{"compound": "bare AlN(10-10)", "system": "surface N atom (bonded to 3 Al, and to Hf of the adsorbate; 0.2 Å above the adsorbate-free surface's top heavy atom) beside adsorbed HfCp(NMe2)3 (with a ligand detached from its metal), coverage 0.59 per nm²", "method": "r2SCAN on r2SCAN+rVV10 geometries", "remark": "partly dissociated, with a bond stretched by over 18%; at best metastable, as a reacted form is lower", "Bader atomic charge q(N) in the electronic ground state [e]": -2.19, "final-state partial charge on N from Bader analysis, including the charge of the core hole [e]": -1.67}